Calculated properties

compound	functional	remark	log10 of the forward rate constant in s⁻¹ (200 °C)	log10 of the forward rate constant in s⁻¹ (300 °C)	log10 of the forward rate constant in s⁻¹ (400 °C)
elementary step SiBrCH₃* + * → CH₃* + SiBr* on Mo(110)	harmonic transition-state theory on optB88-vdW//rev-vdW-DF2	the same calculation in rev-vdW-DF2 missed its lab check on barriers	9.0	9.7	10.2